r2SCAN gives La1 Mg1 O1 Sc1 Zr1 (space group Pmmm, #47) (remark: doubtful: the cell and its end members may not have kept one structure) an energy relative to the composition-weighted average of MgSc₂ZrO and MgLa₂ZrO in their P4/mmm forms of 78.43 meV per atom.